Q: What does r²SCAN + Boltzmann transport with a constant mean free path give for LaRu4B4 (P42/n) (r2SCAN structure) (remark: not checked against measurements)?
A: The three-axis average of the transverse orbital MR at a field-mean free path product of 100 T nm is 2.3 %, the three-axis average of the transverse orbital MR at a field-mean free path product of 1000 T nm is 50 %, the orbital LMR at B × MFP = 100 T nm (mean of three axes) is 1.0 % and the orbital LMR at B × MFP = 1000 T nm (mean of three axes) is 17 %.

Task: estimate the HSE06 on r²SCAN geometries result for an O atom (bonded to 1 In and 3 Zn; 3.45 Å from the defect) at interstitial H (charge -1; as H on metal; nearest metals Zn at 1.7 Å, Zn at 1.7 Å, Zn at 1.8 Å, Zn at 2.8 Å and In at 3.2 Å) in amorphous In-Zn-O with In:Zn = 1:2 (remark: such values missed their lab check; a learned potential made the glass; it may ionize in a larger cell; usually not the lowest form at this charge).
Answer: nuclear quadrupole coupling constant C_Q of ¹⁷O -2.18 MHz

Q: What does LAK on r²SCAN geometries give for an In atom (bonded to 5 O; 3.11 Å from the defect) at interstitial H (charge -1; as a hydroxyl; nearest metals Ga at 2.4 Å, In at 2.8 Å, In at 2.9 Å, In at 3.1 Å and Ga at 3.1 Å) in non-crystalline In–Ga–Zn oxide with [In]:[Ga]:[Zn] = 3:2:1 (remark: such values missed their lab check, which had only other elements; a learned potential made the glass; metals trap two of the electrons, and in HSE06 such forms are almost never as stable as charge +1; includes a lasting rearrangement of the glass)?
A: The C_Q(¹¹⁵In) is -143 MHz.

Q: What does HISS give for a Si dangling bond (backed by two Si and one O) with added H near the interface of HfO2/nitrided SiO2 on Si(001) (0.4 Å below the upper SiO2/Si(001) interface (interface 1), in the Si) (remark: one site in one model; a lower structure may be missing; the same calculation in HSE06 missed its lab check)?
A: The binding energy of H relative to a free H atom (positive if bound), charge state 0 before and after binding is 3.70 eV, the binding energy referenced to a single H atom in vacuum (p-type limit with E_F at the Si VBM, positive for exothermic binding) is 3.30 eV, the energy gained on binding a free hydrogen atom when the Fermi level lies at silicon mid-gap is 3.70 eV and the hydrogen binding energy referenced to the free atom for a Fermi level at the silicon conduction band edge (positive when bound) is 3.70 eV.

Q: What does ωB97M-V//r²SCAN+rVV10 give for the ligand transfer F* + AlCl(CH3)2 → CH3* + AlFCl(CH3), which hands CH3 to a top Al atom (originally bonded to 2 O and 2 F) on fluorinated α-Al2O3(0001), with 10.2 F per nm² (1.37 nm² cell) (remark: not checked against measurements; the starting site has a lower form)?
A: The ΔE_ads before reaction (negative if bound) is -1.64 eV, the energy of reaction between the separated reactants and the separated products is -0.31 eV, the energy of the adsorbed products relative to the separated reactants, before desorption is -1.44 eV and the E_des(product) is 1.13 eV.

Q: What does DFT (r2SCAN) give for an Au dopant on a Si site in α-quartz SiO2 (P3221, #154) (spin magnetic moments of 1 and 0 μB in charge states -2 and -3, respectively, metastable in charge state -2) (remark: an unsure charge correction; such energies were too low in their lab check)?
A: The Franck-Condon photoionization energy for electron release from charge -3 is 2.18 eV and the vertical emission energy for radiative capture of a hole by the defect in charge state -3 is 4.43 eV.

Q: What does DFT (LDA) give for wurtzite AlN with La on 16.7% of the cation sites ((0001) film at +2% biaxial strain, one quasi-random Al40La8N48 cell, single domain) (remark: not checked against measurements)?
A: The e33 piezoelectric coefficient is 1.73 C/m², the e31 piezoelectric coefficient is -0.57 C/m², the e15 piezoelectric coefficient is -0.49 C/m² and the clamped-film piezoelectric coefficient e31,f is -1.25 C/m².

Q: What does ωB97X-V give for the transition state of the gas-phase reaction MoOCl4 + SiF(OH)(OSiH3)2 → Mo(OSiF(OSiH3)2)(OH)Cl4 (singlet path; second reactant: a molecular model of a silanol beside a fluoride; surface modeled: silica)?
A: The magnitude of the imaginary wavenumber is 1149 1/cm and the sum of Hirshfeld atomic charges Σq over the fragment from reactant 1 is 0.13 e.

Q: What does DFT (PBEsol) give for the band of the scissor of NH2 bonded to Si (5 modes per cell) at the reacting site before the step Mo(CO)6 → Mo(CO)5* + CO on (0001) surface of β-Si3N4 bearing 6.0 NH2 and 6.0 NH per square nanometer (cell area 1.5 nm²) (remark: not checked against measurements)?
A: The surface-normal component of the infrared intensity per cell is 140 km/mol.

Q: What does r²SCAN molecular dynamics give for one impact of a neutral 25 eV H atom on bare (0001) face of Ru (arriving at 90° to the surface plane, directed at a point 0.1 Å from the highest ruthenium atom, line of approach 0.10 Å from top Ru and 1.48 Å from Ru 2.0 Å down from the top, target at 0 K, depths beneath the host's outermost atom, negative toward the vacuum) (remark: the pseudopotentials make the closest collision's repulsion too high; one trajectory, not a mean; leaves out the loss to the electrons, which may be larger)?
A: The E_kin of the slab at 0.1 fs is 0.00 eV, the E_kin of the slab at 1 fs is 0.00 eV, the E_kin of the slab at 1.9 fs is 0.00 eV, the E_kin of the slab at 2.8 fs is 0.01 eV, the E_kin of the slab at 3.3 fs is 0.22 eV and the E_kin of the slab at 4.4 fs is 0.95 eV.

Task: estimate the DFT (LDA) result for rutile TiO2 with 2 Ti replaced by Al and 1 oxygen vacancy in a supercell of 8 formula units (lowest-energy config. found, stress = 0, SG Cm, ideal rutile axes, a ≤ b) (remark: the same calculation in r2SCAN+rVV10 missed its lab check; a lower form of the rutile cell exists; undoped rutile TiO2 comes out much too soft).
Answer: soft-mode frequency ω_s in the a direction 271 1/cm, wavenumber of the soft transverse optical phonon polarised along b 271 1/cm, soft TO mode frequency for E ∥ c 125 1/cm, Δε_soft/ε_ion along a 0.11, soft-mode share of the b-axis lattice permittivity 0.11 and fraction of the c-axis ionic permittivity due to the soft mode 0.13

Q: What does LAK on r²SCAN geometries give for an H atom (of a hydroxyl; nearest O at 0.971 and 1.99 Å; its O has Zn at 1.93 Å (which has 4 O), Zn at 2.02 Å (5 O), Zn at 2.38 Å (5 O)) at interstitial H (charge -1; as a hydroxyl; nearest metals Zn at 2.4 Å, Zn at 2.4 Å, Ga at 2.5 Å, Zn at 2.6 Å and Ga at 2.8 Å) in non-crystalline In–Ga–Zn oxide with [In]:[Ga]:[Zn] = 4:2:3 (remark: such values missed their lab check, which had only other elements; a learned potential made the glass; it may ionize in a larger cell; metals trap two of the electrons, and in HSE06 such forms are almost never as stable as charge +1)?
A: The ²H quadrupole coupling C_Q (eQV_zz/h) is 0.271 MHz and the EFG asymmetry parameter η is 0.07.